Calculated properties

Q: What does HSE06 ΔSCF on r²SCAN+rVV10 geometries give for a Hf atom (bonded to 4 Cl, and to O of the surface) of intact adsorbed HfCl4 on α-quartz SiO2(10-10) with 7.6 vicinal silanols per nm² (surface coverage 0.76 nm⁻²) (remark: not checked against measurements; less sure for a transition metal in a compound)?
A: The EB(Hf 4f7/2) − EB(Hf 4f7/2 of Hf bonded to 4 Cl in gas-phase HfCl4) is -0.96 eV.

Q: What does PBEsol ΔSCF on r²SCAN+rVV10 geometries give for a surface Hf atom (bonded to 4 O and 2 F, and to O of the adsorbate; 1.1 Å below the adsorbate-free surface's top heavy atom) beside intact adsorbed N2O on F-terminated monoclinic HfO2(001) (7.6 bridging F/nm²) (surface coverage 0.95 nm⁻²) (remark: its lab check passed, but had no case like this; one of several forms of this termination; the surface is metastable, as it has a lower form; less sure for a transition metal in a compound)?
A: The Hf 4f7/2 BE shift from the substrate signal is 0.20 eV.

Q: What does PBEsol ΔSCF on r²SCAN+rVV10 geometries give for a Hf atom (in C12H33HfN4; bonded to 4 N, and to O of the surface) of reacted Hf(NEtMe)4 (turned into C12H33HfN4 (with H from the slab, on O)) on hydroxylated bixbyite In2O3(111), with 3.4 bridging OH per nm² (coverage 0.56 per nm²) (remark: not checked against measurements; other products may be lower; less sure for a transition metal in a compound)?
A: The ΔEB(Hf 4f7/2) relative to Hf with 4 N nearest neighbors in gas-phase Hf(NEtMe)4 is 0.17 eV.

Q: What does r²SCAN ΔSCF on r²SCAN+rVV10 geometries give for a Hf atom (bonded to 4 F, and to F of the surface) of intact adsorbed HfF4 on β-Si3N4(0001) surface with 6.0 F and 6.0 NH per nm² (surface coverage 0.67 nm⁻²) (remark: not checked against measurements; less sure for a transition metal in a compound)?
A: The EB(Hf 4f7/2) − EB(Hf 4f7/2 of Hf bonded to 4 F in gas-phase HfF4) is -1.42 eV, the initial-state component of the Hf 4f7/2 binding energy shift with respect to Hf coordinated by 4 F atoms in gaseous HfF4 is -0.39 eV and the electronic relaxation part of the hafnium 4f7/2 XPS shift, referenced to Hf attached to 4 F in HfF4 vapour is -1.03 eV.

Task: estimate the HSE06 ΔSCF on r²SCAN+rVV10 geometries result for a Hf atom (bonded to 4 Br, and to 2 N of the surface) of intact adsorbed HfBr4 on NH2-, OH- and NH-terminated amorphous Si2N2O (1.7, 3.4 and 3.4 per nm², respectively) (surface coverage 0.85 nm⁻²) (remark: not checked against measurements; one small patch, and a learned potential made the glass; the surface is metastable, as it has a lower form; less sure for a transition metal in a compound).
Answer: EB(Hf 4f7/2) − EB(Hf 4f7/2 of Hf bonded to 4 Br in gas-phase HfBr4) -1.75 eV

Task: estimate the PBEsol ΔSCF on r²SCAN+rVV10 geometries result for a Hf atom (bonded to 4 I, and to N of the surface) of intact adsorbed HfI4 on distorted cubic TaN(100) without adsorbates (surface coverage 0.65 nm⁻²) (remark: not checked against measurements; the thin slab distorts; the surface is metastable, as it has a lower form; the slab is probably too thin, so it may be 0.4 eV off; less sure for a transition metal in a compound).
Answer: work-function-corrected Hf 4f7/2 binding energy shift vs. Hf with 4 bonded I neighbours in HfI4 vapour (Φ of the adsorbate-free surface added) -4.21 eV